Computed values

crystal  symmetry  case  functional  remark  result
ZnInAlTe₄  No. 82  -  PBEsol  without LO-TO splitting  maximum zone-center phonon frequency (no LO-TO splitting) 310 cm⁻¹
epsilon-TaN  No. 189  -  LDA  -  DOS within ~0.2 eV of E_F 0.103 states/eV per atom
PdZn₇  No. 225  -  PET-OMAD-S (machine-learned potential)  -  wavenumber of the lowest-lying optical phonon at the Brillouin zone centre (negative if imaginary) 80.99 cm⁻¹
wurtzite CdO  -  Cmc2₁ starting structure  SevenNet-0 (machine-learned potential)  -  energy relative to wurtzite 0.000 meV atom⁻¹